crystal & space group & case & functional & remark & result \\
\hline
α-cristobalite SiO2(101) with 4.9 single silanols per nm² & - & loss peak (mostly the antisymmetric Si-O stretch of O bonded to two Si) in the infrared difference spectrum (after less before, reacting groups only, field normal to the surface, 20 cm-1 line width) of the step O-SiMe3* + Al2Me6 → O-Al2Me5* + SiMe4 (earlier: SiMe3(NMe2) binds at O-H and loses NMe2 as HNMe2), 1.6 nm² cell & r2SCAN+rVV10 & such values missed their lab check in r2SCAN+rVV10; the product may have lower forms & harm. freq. 1084 cm^-1 \\
hydroxylated m-HfO$_2$(-111) with 2.3 terminal OH, 2.3 bridging OH and 2.3 H$_2$O per nm² & - & reaction O-H* + Si2Cl6 → O-Si(SiCl3)Cl2* + HCl (first ligand exchange; SiCl3 = trichlorosilyl), 1.31 nm² cell & r2SCAN+rVV10 & not checked against measurements & reaction energy ΔE at the best site sampled, with reactants and products at infinite separation -0.92 eV \\
unsaturated bond on a C atom bonded to three Si atoms, close to the interface of SiO$_2$ on 4H-SiC(1-100) & - & 1.2 Å into the 4H-SiC from interface 2, total charge 0, reaction: C• + H2 → C-H + H & DFT (r2SCAN) & one path at one site in one model; the same calculation in HSE06 missed its lab check & IS energy referenced to the separated reactants, neutral dangling bond and gas-phase H$_2$ -0.02 eV; transition-state energy relative to the isolated neutral dangling bond and gas-phase H$_2$ 0.72 eV; final-state energy on the reaction path, measured from the unreacted neutral dangling bond and isolated H$_2$ 0.24 eV; reaction energy ΔE$_r$ with non-interacting reactants and non-interacting products 0.30 eV \\
antipolar orthorhombic Pbca Hf$_{0.5}$Zr$_{0.5}$O$_2$ & - & clamped to the polar phase's (011) plane at +2% biaxial strain, in its own lowest orientation, one quasi-random Hf16Zr16O64 cell & r2SCAN+rVV10 & not checked against measurements & total energy relative to the ferroelectric orthorhombic (Pca2_1) film -4.9 meV per formula unit \\
clean (101) face of TiO$_2$ in the anatase structure & - & Si atom (bonded to 2 H and 2 I) of intact adsorbed SiH2I2, coverage 0.86 per nm² & HSE06 ΔSCF on r2SCAN+rVV10 geometries & not checked against measurements; at best metastable, as a reacted form is lower & Si 2p3/2 core-electron binding energy shift (ΔCEBE) from Si attached to 2 H and 2 I in an isolated SiH$_2$I$_2$ molecule -0.45 eV \\
α-Ga2O3 & R-3c & Cl on O's site, charge +1 & PBEsol (partly with r2SCAN force constants) + T-matrix & not checked against measurements; the defect's scattering is probably a little low; a charged defect's resonance can depend on the cell's size & lowest phonon scattering resonance frequency (sharp or broad) from phase-shift analysis 3.3 THz \\
Si(100)-2×1 slab with the dangling bond of every dimer atom saturated by one H & - & reaction Si-H* + Zr(NEtMe)4 → Si-NEtMe* + ZrH(NEtMe)3 (ligand's swap with surface hydrogen), 1.18 nm² cell & r2SCAN+rVV10 & - & length of the newly formed Si–N bond in the product 1.73 Å \\
HfZrO4 & Pc & Al on Zr's site next to La on Zr's site, polar orthorhombic phase, Hf and Zr in alternate (001) planes, charge -1, spin 1/2, about C1 symmetry, nucleus: Hf with 7 O at 2.05 to 2.21 Å, 2.21 Å from the atom with the most spin & r2SCAN on HSE06 geometries & this charge is never the stable one; the isotropic part lacks core polarization & ¹⁷⁷Hf Fermi contact hyperfine interaction -21.3 MHz; dipolar ¹⁷⁷Hf hyperfine coupling constant T (A∥ = a$_{iso}$ + 2T) -0.64 MHz \\
Al(CH$_3$CH(CH$_2$)CH$_3$)3(ads) → Al(CH$_3$CH(CH$_2$)CH$_3$)2(ads) + CH$_3$CH(CH$_2$)CH$_3$(ads) on Al$_3$Sc(111) (Al/Sc termination) precovered with 3.4 N(CH$_3$)$_2$ per nm² & - & 2.03 nm² cell & optB88-vdW//rev-vdW-DF2 & the same calculation in rev-vdW-DF2 missed its lab check on clean surfaces' barriers; the layer rearranges into a higher form than its reference, and a lower one may exist; the barrier may be far too high, as the top wasn't joined to the reactant; getting through the layer probably has a higher barrier; no saddle, as the path falls straight to the products & energy of the highest point on the proposed path relative to the adsorbed reactant 0.43 eV; E$_{max}$ of the proposed path vs. gas-phase reactant -0.30 eV \\
MgO$_2$Zn & Pmc2$_1$ & Ag$_\text{Mg}$ center, an ordered alloy & DD-RSH-CAM & a charge may not be stable; this method missed its lab check on levels & zero-phonon line energy E$_{ZPL}$ for capture of an electron by the defect with charge 0 2.88 eV; lattice relaxation energy for electron capture by the 0 charge state 1.24 eV; average phonon energy ⟨ħω⟩ for electron trapping at a defect of charge 0 62 meV; lower bound to the Huang-Rhys S factor for electron capture at a centre in charge state 0 20.1; classical ΔE$_b$ for nonradiative electron capture at charge 0 0.54 eV; luminescence peak if a centre of charge 0 captures an electron radiatively 1.64 eV \\
[Ca(C$_6$H$_4$O$_2$)(OH)(H$_2$O)$_5$]⁻(aq) & - & distorted dodecahedral, singlet, ligand bound by 2 phenolic O; ligand, in any protonation state: catecholate & B3LYP-D4/C-PCM with no outer waters & - & shortest bond length from Ca to the ligand's phenolic O 2.328 Å; longest bond length from Ca to the ligand's phenolic O 2.412 Å; d(Ca–OH) 2.410 Å; shortest Ca–OH2 bond length 2.509 Å; largest Ca–O$_w$ bond distance 2.611 Å \\
Ru(dmbd)(CO)2 adsorbed on Al/Ru-terminated RuAl(110) & - & dmbd: 2,3-dimethylbutadiene & r2SCAN+rVV10//rev-vdW-DF2 & the same calculation in rev-vdW-DF2 missed its lab check; the slab's lower magnetic state isn't used & formation energy relative to Ru(s), CH$_4$(g), H$_2$O(g) and H$_2$(g) 7.01 eV \\
hexagonal lanthanum oxide & - & (F$_\text{O}$–Ge$_\text{La}$) defect complex, charge -1, spin 1/2, on the O site with 4 La at a mean 2.39 Å, about C1 symmetry, nucleus: O with 1 Ge at 1.93 Å and 3 La at 2.37 to 2.56 Å, 1.93 Å from the atom with the most spin & hybrid DFT (HSE06) & this charge is never the stable one & smallest-magnitude principal value of the ¹⁷O hyperfine tensor 1.68 MHz; intermediate-magnitude principal value of the ¹⁷O hyperfine tensor 2.35 MHz; ¹⁷O HFC principal value A$_{ii}$ (greatest in magnitude) -28.9 MHz; A$_{iso}$^core(¹⁷O) 8.18 MHz \\
zinc-blende gallium arsenide & - & Ru$_\text{i}$ center, net spin 1 μB at charge +1 and 2 μB at charge 0 & hybrid DFT (HSE06) & such values missed their lab check & lattice relaxation energy in charge state +1, starting from the relaxed structure of charge state 0 0.18 eV; Huang–Rhys factor for lattice relaxation after the charge-state change 0 → +1, evaluated in charge state +1 14; energy of the effective phonon mode at charge +1, 1D configuration coordinate for the +1/0 transition 12 meV; lattice relaxation energy in charge state 0, starting from the relaxed structure of charge state +1 0.17 eV; Huang–Rhys factor for lattice relaxation after the charge-state change +1 → 0, evaluated in charge state 0 13; energy of the effective phonon mode at charge 0, 1D configuration coordinate for the +1/0 transition 12 meV \\
bare Co(0001) & - & ordered monolayer of the amine C10H6F17N (R-NH2 → RNH2*, R = 1H,1H,2H,2H-perfluorodecyl), 3.17 molecules per nm², 1 per cell & rev-vdW-DF2 & this kind of calculation missed its lab check; such changes were mostly too negative & ΔWF upon coating -1.33 eV \\
4 layers of GaSe stacked AbbA CaaC AbbA BccB (anion sites in capitals) & - & sites lettered from the bottom, anions in capitals & rev-vdW-DF2 & not checked against measurements & lattice constant set equal to that of the freestanding monolayer 3.783 Å; dipole potential step (upper vacuum relative to lower vacuum) -23.7 mV; vertical 2D polarization (up is positive) -0.210 pC/m \\
hydroxylated wz-ZnO(0001) (5.6 μ-OH nm⁻²) & - & surface Zn atom (bonded to 4 O; 1.3 Å below the adsorbate-free surface's top heavy atom; one of 4 alike) beside intact adsorbed C2H4, coverage 0.92 per nm² & r2SCAN ΔSCF on r2SCAN+rVV10 geometries & the slab has an unscreened polarization field; a bond of the surface opens & ΔBE_final(Zn 2p3/2) vs. substrate peak 0.19 eV \\
wurtzite aluminum nitride & P6$_3$mc & (Y$_\text{Al}$–Zn$_\text{Al}$) defect complex, charge 0, spin 1/2, about Cs symmetry, nucleus: N with 4 Al at 1.89 to 1.90 Å, 2.99 Å from the atom with the most spin, mean of 2 alike & hybrid DFT (HSE06) & - & smallest-magnitude principal value of the ¹⁴N hyperfine tensor 0.28 MHz; nitrogen-14 hyperfine interaction tensor eigenvalue with the middle absolute value 0.30 MHz; A(¹⁴N) principal value (largest in magnitude) 3.97 MHz; core-polarization contribution to the ¹⁴N isotropic hyperfine coupling constant -1.09 MHz \\
shorted capacitor of polar (Pca21) Hf0.5Zr0.5O2 (001) on Ti-ended TiN(111) and under Ir(111) & - & 8 cation planes thick, ordered alloy, rock-salt TiN and fcc Ir strained to fit the film, abrupt single-domain model, polarization counted from cubic fluorite, polarized toward the top interface, planes counted from the interface that the polarization points away from & r2SCAN+rVV10 & not checked against measurements; the top electrode is strained by up to 6.9% & mean net Bader charge on the cations of cation layer 1 2.27 e; mean net Bader charge on the cations of cation layer 2 2.66 e; mean net Bader charge on the cations of cation layer 3 2.66 e; mean net Bader charge on the cations of cation layer 4 2.67 e; mean net Bader charge on the cations of cation layer 5 2.67 e; mean net Bader charge on the cations of cation layer 6 2.67 e \\
GaN (10-10) slab with every top Ga bonded to one OH and every top N to one H, plus 6.1 adsorbed HCl per nm² & - & removal of one surface atom as GaCl3(g), 0.99 nm² cell & rev-vdW-DF2//r2SCAN+rVV10 & not checked against measurements; a rebuilt layer, which a real surface needn't reach; an upper bound & lowest-energy removal cost among the sites examined, any ligands taken off the surface 1.59 eV \\
amorphous In-Ga-Zn-O (In:Ga:Zn = 2:1:3) & - & O atom (neighbours Zn at 1.94 Å (which has 5 O), Zn at 2.01 Å (4 O), In at 2.21 Å (6 O), In at 2.21 Å (5 O); 3.73 Å from the defect) at an O vacancy (charge 0; the missing O was bonded to 1 Ga and 3 Zn; nearest metals Ga at 1.6 Å, Zn at 1.7 Å, Zn at 1.9 Å, Zn at 2.4 Å and Zn at 3.4 Å) & LAK ΔSCF on r2SCAN geometries & not checked against measurements; a learned potential made the glass & ΔBE(O 1s) relative to the O mean in the defect-free film -0.18 eV \\
P42/nmc tetragonal Hf$_{0.5}$Zr$_{0.5}$O$_2$, Ba on 6.25% of cation sites, compensating O vacancies on 3.12% of O sites & - & clamped to the polar phase's (111) plane at +2% biaxial strain, in its own lowest orientation, one quasi-random Hf15Zr15Ba2O62 cell & DFT (r2SCAN) & not checked against measurements; the tetragonal cell is distorted, and is tetragonal only on average & intermediate edge length of the pseudocubic cell 5.193 Å \\
uncovered (0001) face of ruthenium & - & band of the C-O stretch of CO bonded to Ru (mixed with the C-O stretch of CO bonded to W; 2 modes per cell) at the reacting site after the step W(CO)5* → W(CO)4* + CO* (earlier: W(CO)6 dissociates at its bond to CO), 1.0 nm² cell & DFT (PBEsol) & not checked against measurements; the product may have lower forms & out-of-plane IR intensity per cell 13 km/mol \\
bare Si0.5Ge0.5(100), with buckled dimers (p(2×2)) & - & C atom (in C8H13Pt; bonded to H and 2 C; C-C 1.37 to 1.42 Å) of reacted Pt(MeCp)Me3 (split into C8H13Pt (on Ge and Si) and CH3 (on Si)), coverage 0.82 per nm² & PBEsol ΔSCF on r2SCAN+rVV10 geometries & not checked against measurements; one random arrangement of the alloy; other products may be lower; less sure, as electrons probably drifted into a level that the hole pulls down & core-level C 1s binding-energy shift (relative to C bonded to H, 2 C and Pt in gaseous Pt(MeCp)Me3, C-C 1.43 Å, C-Pt 2.33 Å) -0.82 eV \\